- BiCaMn2Sb in P3m1, No. 156: DFT-LDA largest spin moment on one atom 3.266 μB
- F6KMgNi in Imma, No. 74: PBE+U largest spin moment on one atom 2.330 μB
- GaIMnSe2 in P2/m, No. 10: mBJ largest spin moment on one atom 4.240 μB
- CoF6Hg2 in Pnnm, No. 58: PBE+U largest spin moment on one atom 2.790 μB